Calculated properties

Calculations on Ru diffusion along the coincidence interface of Cu(111) with β-Si3N4(0001) (matched at 9:1 surface cells, rotated by 0°, Si3N4 strained by -0.3% and -0.3%) with r2SCAN (remark: this method missed its lab check; an idealized interface; may depend on the cell's width) yield a Ru interstitial(cy) migration barrier along [-101] of 2.28 eV and a Ru interstitial(cy) migration barrier along [1-21] of 2.28 eV.